DFT results

Crystal  Method  Remark  Result
non-crystalline Ag₀.₁Ge₀.₁₇S₀.₇₃  r²SCAN  a learned potential made the glass  static dielectric constant 9.17
a-Fe₀.₃₉Ni₀.₂₈Co₀.₀₆B₀.₂₇  r²SCAN  a learned potential made the glass  density ρ 7.626 g/cc; average coordination number Z 12.0; mean nearest-neighbour bond distance 2.391 Å; per-atom formation energy -0.0469 eV atom⁻¹
amorphous Zr34B25Cu22Hf19  r²SCAN  a learned potential made the glass  density ρ 8.419 g/cc; average coordination number Z 11.5; mean nearest-neighbour bond distance 2.814 Å; per-atom formation energy -0.197 eV atom⁻¹
non-crystalline SiBOxNy (Si:B = 65:35, O:N = 80:20)  r2SCAN+rVV10  a learned potential made the glass  density ρ 2.263 g/cc; tensile modulus 79.1 GPa; average cation coordination 3.61; mean nearest-neighbour bond distance 1.576 Å; per-atom formation energy -2.40 eV atom⁻¹
non-crystalline In₀.₂As₀.₁₂Te₀.₆₈  r2SCAN with HSE06's shift  a learned potential made the glass; this method failed a lab check: Tauc gap, between like materials  computed Tauc gap 0.827 eV
amorphous Ta62La38 oxide  r²SCAN  a learned potential made the glass  static dielectric constant 22.3
non-crystalline Ge₀.₁Sb₀.₂₈Te₀.₀₅Se₀.₅₇  r²SCAN  a learned potential made the glass  static dielectric constant 19.3
non-crystalline Ge₀.₂₂Sb₀.₁₉S₀.₅₉  HSE06  a learned potential made the glass  computed energy gap excluding band tails 2.51 eV
amorphous Si50B22Mg18Al10 oxynitride with 20% N  r2SCAN with HSE06's shift  a learned potential made the glass  computed Tauc gap 5.34 eV; refractive index at 633 nm 1.633
non-crystalline C₀.₃₅B₀.₃N₀.₁₉Si₀.₁₆ (ρ = 2.620 g/cm³)  r2SCAN+rVV10  a learned potential made the glass  tensile modulus 277 GPa; average coordination number Z 3.56; mean nearest-neighbour bond distance 1.655 Å; per-atom formation energy -0.112 eV atom⁻¹; pressure -0.45 GPa
non-crystalline SiBOxNy (Si:B = 94:6, O:N = 55:45)  r2SCAN with HSE06's shift  a learned potential made the glass  computed Tauc gap 5.23 eV; refractive index at 633 nm 1.712
non-crystalline In₀.₂Ge₀.₂₇Te₀.₁₇Se₀.₃₆  r²SCAN  a learned potential made the glass  static dielectric constant 23.9